Within DFT-PBEsol, Sr3Ta2O8 [R-3m] is found to have a median photon energy hν for optical transitions of 8.609 eV. Within DFT-HSE06, Fe substituting for In in L12 Pt3In [Pm-3m] (1 in 8) (remark: doubtful) is found to have a net spin magnetization integrated over the cell of 10.05 Bohr magnetons. A (001) slab of TiV₂Si₆ [C222, No. 21] (12.8 Å film) was studied in DFT-HSE06, where its density of states within about 0.2 eV of the Fermi energy equals 0.383 states/eV per atom. Within DFT-r2SCAN, SrCa₂Cr₃Ni₃P₆ [F222, No. 22] is found to have a mean separation ⟨d⟩ between calcium and its 22 closest neighbors of 3.440 Å. I substituting for At (2-fold site) in a sheet of LaAt3 (1 in 24) was studied in DFT-HSE06, where its ionization energy equals 6.1 eV. A neutral germanium vacancy in Zr₂PdGe₂ [P4/mbm, No. 127] (30-atom cell, from the pure elements) was studied in DFT-r2SCAN, where its E_f equals 2.3 eV. Substitutional antimony on the bismuth site in YZrBi [I4/mmm, No. 139] (1 in 10) was studied in DFT-r2SCAN, where its substitution energy E_sub equals -0.8 eV. Within DFT-HSE06, Ca2Pd3Bi [R-3m] is found to have a C33 of 142.4 GPa, a C44 of 19.41 GPa and a VRH Poisson's ratio of 0.342. A (001) slab of La₄RhIn [C2/c, No. 15] (8.4 Å film) was studied in DFT-r2SCAN, where its γ_surf equals 0.9 J/m². Within DFT-HSE06, a (001) slab of Zr₈CN₂ [C2/m, No. 12] (9.7 Å film) (remark: doubtful: it includes the strain energy of another functional's geometry) is found to have a γ_surf of 1.7 J/m². NbMoCo₈Al₂ [P3m1, No. 156] was studied in DFT-r2SCAN, where its density of states within about 0.4 eV of the Fermi energy equals 0.946 states/eV per atom, its near-E_F spin polarization equals -39.52 % and its maximum local spin moment equals 1.853 Bohr magnetons. Within PET-OMat-S (machine-learned potential), MgVCo2 [P4/mmm] is found to have a C44 of 74.89 GPa, a VRH Poisson's ratio of 0.280, a speed of sound (longitudinal, polycrystalline) of 5.877 km/s, a transverse sound velocity v_t of the polycrystalline aggregate of 3.251 km/s and a Debye temperature derived from elastic moduli of 459.1 K.